Calculated properties

At the MEAM (force field) level, Si13C [No. 44] (at 10 GPa) shows a mean atomic volume of 17.1 Å3/atom. According to vdW-DF-cx, MgZrPdZn [No. 216] has a mean atomic volume of 17.0 Å3/atom. According to DFT-PBEsol, lithium scandate [No. 166] has a mean atomic volume of 12.3 Å3/atom. According to DFT-PBEsol, UPd2Sn3 [No. 191] (remark: not the ground state) has a mean atomic volume of 21.6 Å3/atom.